Calculated properties

## Ga4As3Bi (space group Pmm2), +1.5% biaxial strain in the (001) plane, other dimensions held
RPBE results
density of states N(E) averaged over approximately EF ± 0.2 eV: 0.012 states/eV per atom

## NbTe₂ (niobium ditelluride), ultrathin sheet, on the lattice of VTe2
DFT-PBEsol results
remark: doubtful
density of states N(E) averaged over approximately EF ± 0.2 eV: 0.816 states/eV per atom